AgSc2CSn (P4/mmm) was studied in r2SCAN meta-GGA, where its bulk modulus equals 103 GPa. Within SevenNet-l3i5 (machine-learned potential), Pb2PtO2F2 (I4/mmm) is found to have a bulk modulus of 95 GPa. FePd3Ni2 (Cmmm) was studied in SevenNet-0 (machine-learned potential), where its bulk modulus equals 153 GPa. Within MACE-MPA-0 (machine-learned potential), Ca2LaAsO6 (P2_1/c) is found to have a bulk modulus of 127 GPa. Within PET-OMAD-S (machine-learned potential), In3Sn4 (C2/m) is found to have a bulk modulus of 42 GPa. Ag4Al (R-3m) was studied in MACE-MPA-0 (machine-learned potential), where its bulk modulus equals 79 GPa. Within SevenNet-l3i5 (machine-learned potential), BaMg2LaCu (P4/mmm) is found to have a bulk modulus of 27 GPa. MgBeGe2P4 (I-4) was studied in r2SCAN meta-GGA, where its bulk modulus equals 81 GPa. CdHg3S4 (P-43m) was studied in HSE06 hybrid DFT, where its bulk modulus equals 59 GPa. SrAuAs (P6_3/mmc) (fixed SrAuP cell) was studied in PET-OMat-S (machine-learned potential), where its bulk modulus equals 77 GPa. Au2Pd2SnBi (Cmcm) was studied in PET-OMat-S (machine-learned potential), where its bulk modulus equals 90 GPa. Within MACE-MPA-0 (machine-learned potential), Ti6RhPd (Pm-3) is found to have a bulk modulus of 144 GPa. PdPtAgZn (I4/mmm) was studied in HSE06 hybrid DFT, where its bulk modulus equals 147 GPa. Within r2SCAN meta-GGA, ordered In0.25Ga0.75P0.5As0.5 (R3m) (at a pressure of 8 GPa) is found to have a bulk modulus of 107 GPa. Mg3Lu4Al (P4/mmm) was studied in SevenNet-0 (machine-learned potential), where its bulk modulus equals 48 GPa. NbRuFeIn (F-43m) was studied in HSE12s, where its bulk modulus equals 215 GPa.